DFT results

| Compound | Space group | Case | Theory | Remark | Specific surface energy [J m-2] |
|---|---|---|---|---|---|
| WSiC2 | P63mc | (11-20) surface, 7.8 Å film | r2SCAN | doubtful: it includes the strain energy of another functional's geometry | 2.03 |
| AgAl | R-3m | (10-10) facet, d_slab = 4.2 Å | PET-MAD-S 1.6 (machine-learned potential) | - | 1.03 |
| W2MoSi6 | C222 | (001) surface, 13.2 Å film | PBE | - | 1.99 |
| L12 Ni3Fe | Pm-3m | (111) facet, d_slab = 8.0 Å | MACE-MPA-0 (machine-learned potential) | - | 2.30 |